First-principles data

| Formula | Space group | Case | Method | Remark | Result |
|---|---|---|---|---|---|
| KNaO | F-43m | - | DFT (PBE) | doubtful | hole conductivity effective mass (directional harmonic mean) 4.205 m₀ |
| GeSn2N4 | P21/m | uniaxial [001] strain of +1% | AM05 | doubtful: the gap is so narrow that the bands may be inverted | hole conductivity effective mass (directional harmonic mean) 3.768 m₀ |
| Ba3CaMn4O12 | P-3m1 | - | DFT (PBE) | not the ground state | hole conductivity effective mass (directional harmonic mean) 2.403 m₀; highest spin moment of any atom 2.679 μB |
| In2GaAlO6 | R3 | - | RPBE | - | hole conductivity effective mass (directional harmonic mean) 1.971 m₀ |